Computed values

formula; space group; system; theory; remark; principal value of A(²⁵Mg) with the lowest magnitude [MHz]; ²⁵Mg A-tensor eigenvalue ranked second by absolute value [MHz]; largest-magnitude principal value of the ²⁵Mg hyperfine tensor [MHz]
cubic magnesium oxide; Fm-3m, no. 225; titanium–gallium complex (Ti(Mg)–Ga(Mg)), charge 0, spin 1/2, about C2v symmetry, nucleus: Mg with 6 O at 2.01 to 2.12 Å, 5.0 Å from the atom with the most spin, mean of 2 alike; HSE06; "this charge is never the stable one; the isotropic part lacks core polarization"; 0.79; 0.88; 0.96